Computed values

| Crystal | Space group | System | Functional | Remark | E_f [eV] |
|---|---|---|---|---|---|
| B-Ta2O5 | C2/c | neutral O vacancy (site 3 of 3), 28-atom cell, Ta-rich | SCAN | doubtful: it includes the strain energy of another functional's geometry | 2.47 |
| Al2GaHf | I4/mmm | neutral vacancy on the Hf sublattice, 36-atom cell, from the pure elements | HSE06 | doubtful: it includes the strain energy of another functional's geometry | 3.03 |
| AlIrLiNb | F-43m | neutral Ir-on-Al antisite, 32-atom cell, from the pure elements | PET-OMat-S (machine-learned potential) | - | 2.76 |
| Ga2HfTi3 | Pmc21 | neutral Ti-on-Ga antisite (next to 1 Hf and 8 Ti), 24-atom cell, from the pure elements | PBEsol | - | 1.74 |